Simulation summary

WC gives O_N in a sheet of AlB2N3 (16.7% O doping) (remark: doubtful) a valence band maximum below the vacuum level of 3.9 eV. PBEsol gives the (001) monoclinic BaTeSe2 surface (C2/c, no. 15) (film 10.8 angstroms in thickness) a mean nearest-neighbor separation of 2.732 Å, a vertical distance between the film's topmost and bottommost nuclei of 10.16 Å and a shortest interatomic distance of 2.538 Å. MS0 gives the (110) tetragonal Zr5RuFe4 surface (P4/mmm, no. 123) (film 8.9 angstroms in thickness) an electronic density of states near the Fermi level (within about 0.2 eV) of 0.569 states/eV per atom, a spin polarisation of the electronic states near the Fermi level of -28.94 % and a largest local magnetic moment (spin contribution) of 1.470 μ_B. r²SCAN gives tetragonal ScZrRh6 (P4/mmm, no. 123) a lattice constant a of 5.542 Å, a cell parameter along the c axis of 3.917 Å, a density ρ of 10.40 g/cm³, a mean nearest-neighbor separation of 2.765 Å and an avg. distance from Zr to its 12 NNs of 2.774 Å.